Computed values

## aqueous oxidation of the Si-Si bond of Si(SiH3)(CH3)(OH)-SiH3 (a cluster model of silicon with carbon) by H2O2, 3 further explicit waters, etchant at 1 mol/L, multistep oxidation
ωB97M-V/C-PCM//B3LYP-D4 results
remark: this method missed its lab check
ΔG‡ at 25 °C (maximum rise in G from the reactants or any prior minimum): 122.9 kJ mol⁻¹
log10 k (Eyring, per bond, k in s⁻¹, 25 °C, 1 M etchant): -8.7

## polycrystalline fcc Ag interconnect with a 1 nm non-conducting liner, trench twice as deep as wide, 295 K, diffuse walls, grain length three times the conductor's width
PBEsol + a Boltzmann-Landauer line model results
remark: not checked against measurements; some of the line model's inputs missed their lab checks; the grain boundaries' resistance may not be converged; the grain boundaries' resistance may depend on the cell
interconnect line resistance per unit length, trench width 12 nm: 348 Ω/μm

## CN-precovered Rh(111) (2.0 CN per nm²) with adsorbed CHCHC, 1.01 nm² cell
rev-vdW-DF2 results
net Bader charge of the adsorbate: -0.42 e
change in work function due to adsorption: -0.43 eV
highest harmonic wavenumber of the adsorbate: 3026 cm^-1

## Ta-doped (11-23)[1-100] symmetric tilt grain boundary in hcp Ru, 1.21 solute atoms per nm²
PBEsol results
remark: the same calculation in r2SCAN missed its lab check
minimum segregation energy over all sites, relative to the most stable bulk Ru site (negative if bound): -0.92 eV